First-principles data

Crystal, Symmetry, Method, Result
monoclinic Cs₂Ti₆O₁₃, C2/m, DFT-r2SCAN, mean Bader charge (Cs) 0.87 e; mean Bader charge (Ti) 2.32 e; mean Bader charge (O) -1.21 e
monoclinic K₂NaRhBr₆, P2₁/c, r²SCAN+rVV10, mean Bader charge (K) 0.85 e; mean Bader charge (Na) 0.87 e; mean Bader charge (Rh) 0.77 e; mean Bader charge (Br) -0.56 e
K3Er2YS6, C2/m, r²SCAN+rVV10, mean Bader charge (K) 0.80 e; mean Bader charge (Er) 1.98 e; mean Bader charge (Y) 2.04 e; mean Bader charge (S) -1.40 e
triclinic NpI₅, P-1, r²SCAN+rVV10, mean Bader charge (Np) 1.86 e; mean Bader charge (I) -0.37 e
monoclinic Mg₂UO₂(PO₄)₂, C2/m, DFT-r2SCAN, mean Bader charge (Mg) 1.78 e; mean Bader charge (U) 3.15 e; mean Bader charge (P) 3.90 e; mean Bader charge (O) -1.45 e
triclinic Ag₄InF₇, P-1, DFT-r2SCAN, mean Bader charge (Ag) 0.74 e; mean Bader charge (In) 2.21 e; mean Bader charge (F) -0.74 e
Cs6MnTe4, P63mc, r²SCAN+rVV10, mean Bader charge (Cs) 0.74 e; mean Bader charge (Mn) 0.93 e; mean Bader charge (Te) -1.34 e
tetragonal SrLa₂MgN, P4/mmm, r²SCAN+rVV10, mean Bader charge (Sr) 1.18 e; mean Bader charge (La) 0.98 e; mean Bader charge (Mg) -1.26 e; mean Bader charge (N) -1.88 e
tetragonal CuGa₃P₂Se₂, P-4m2, DFT-r2SCAN, mean Bader charge (Cu) 0.41 e; mean Bader charge (Ga) 0.96 e; mean Bader charge (P) -0.90 e; mean Bader charge (Se) -0.75 e
BaSc(BO3)2, C2/c, DFT-r2SCAN, mean Bader charge (Ba) 1.66 e; mean Bader charge (Sc) 2.19 e; mean Bader charge (B) 2.42 e; mean Bader charge (O) -1.45 e
triclinic NiIn₂Se₄, P1, r²SCAN+rVV10, mean Bader charge (Ni) 0.65 e; mean Bader charge (In) 1.10 e; mean Bader charge (Se) -0.71 e
monoclinic RuC₄O₄I₂, C2/c, r²SCAN+rVV10, mean Bader charge (Ru) 0.92 e; mean Bader charge (C) 1.10 e; mean Bader charge (O) -1.15 e; mean Bader charge (I) -0.36 e
monoclinic KClO₃, P2₁/m, DFT-r2SCAN, mean Bader charge (K) 0.90 e; mean Bader charge (Cl) 2.17 e; mean Bader charge (O) -1.02 e
tetragonal VCr₃Pt₁₂, P4/mmm, DFT-r2SCAN, mean Bader charge (V) 1.43 e; mean Bader charge (Cr) 1.18 e; mean Bader charge (Pt) -0.41 e
monoclinic Ag₂Au₃, C2/m, DFT-r2SCAN, mean Bader charge (Ag) 0.22 e; mean Bader charge (Au) -0.14 e
monoclinic Sc₆C₂Se₃S, C2/m, DFT-r2SCAN, mean Bader charge (Sc) 1.70 e; mean Bader charge (C) -2.27 e; mean Bader charge (Se) -1.37 e; mean Bader charge (S) -1.54 e
rhombohedral WCl₆, R-3, r²SCAN+rVV10, mean Bader charge (W) 2.51 e; mean Bader charge (Cl) -0.42 e
orthorhombic RbAgCl₂, Cmcm, r²SCAN+rVV10, mean Bader charge (Rb) 0.86 e; mean Bader charge (Ag) 0.55 e; mean Bader charge (Cl) -0.71 e
YMgB5O10, P21/c, DFT-r2SCAN, mean Bader charge (Y) 2.34 e; mean Bader charge (Mg) 1.78 e; mean Bader charge (B) 2.43 e; mean Bader charge (O) -1.63 e
rhombohedral K₆CoF₈, R-3m, r²SCAN+U, mean Bader charge (K) 0.88 e; mean Bader charge (Co) 1.52 e; mean Bader charge (F) -0.85 e
PrRh2Ge2, I4/mmm, DFT-r2SCAN, mean Bader charge (Pr) 1.60 e; mean Bader charge (Rh) -0.64 e; mean Bader charge (Ge) -0.15 e
monoclinic NaSCN·2H₂O, C2/c, r²SCAN+rVV10, mean Bader charge (Na) 0.89 e; mean Bader charge (C) 0.55 e; mean Bader charge (O) -1.24 e; mean Bader charge (N) -1.45 e; mean Bader charge (H) 0.60 e; mean Bader charge (S) 0.10 e
tetragonal Cu₂NbSe₄, P-42m, r²SCAN+rVV10, mean Bader charge (Cu) 0.38 e; mean Bader charge (Nb) 1.62 e; mean Bader charge (Se) -0.60 e
trigonal Ba₃SrRh₂O₉, P-3m1, DFT-r2SCAN, mean Bader charge (Ba) 1.60 e; mean Bader charge (Sr) 1.56 e; mean Bader charge (Rh) 1.80 e; mean Bader charge (O) -1.11 e